{"formula": "a-Al2O3 (7.2 F/nm²)", "case": "surface Al atom (bonded to F and 4 O, and to Cl of the adsorbate; 1.8 Å below the adsorbate-free surface's top heavy atom) beside intact adsorbed SiH2Cl2, coverage 0.90 per nm²", "xc": "r2SCAN+rVV10", "remark": "one small patch, and a learned potential made the glass; the surface is metastable, as it has a lower form", "length of the Al–F bond [Å]": 1.81, "smallest bonded Al–O distance [Å]": 1.82, "maximum bond distance r_max(Al–O) [Å]": 2.01, "Al(surface)-Cl(adsorbate) bond distance [Å]": 2.52}